Computed values

HfTa2MoC4 (R3m), +1.5% [1-100] uniaxial strain by MACE-MPA-0 (machine-learned potential) => energy difference ΔE with respect to the unstrained lattice 3.593 meV atom⁻¹, stress along the uniaxial loading direction (positive for tension) 6.788 GPa
PbMgSeTe (P3m1), under 1.5 GPa pressure by DFT-HSE06 => calculated E_gap 1.34 eV
BaAg2S2 (P-3m1) by DFT-PBEsol => electron band mass 0.16 m0
MgY4ScFe2 (R-3m) by DFT-PBE => net spin moment 0.31 μ_B/atom
MnPS3 (C2/m) by rev-vdW-DF2 => calculated Eg (direct) 1.042 eV [lab value: optical gap 3.0 eV (monoclinic)]
Ga4AlAs5 (Imm2), -1.5% uniaxial strain along [100] by DFT-PBEsol => V/N 22.8 A^3/atom
W3NbS4Te4 (Pm), -1.2% biaxial strain parallel to (010) by r²SCAN+D3(BJ) => a 6.058 Å, cell parameter along the b axis 3.317 Å, c 13.20 Å, volumetric mass density 8.032 g/cc, mean nearest-neighbour distance 2.533 Å, minimum distance from Nb to its nearest neighbors 2.411 Å
MoTe2, sheet, +0.5% biaxial strain in its plane by DFT-PBEsol => mean nearest-neighbour distance 2.704 Å, separation of the outermost nuclei along the surface normal 3.592 Å, minimum distance from Te to its nearest neighbors 2.704 Å, maximum first-shell bond length around tellurium 2.704 Å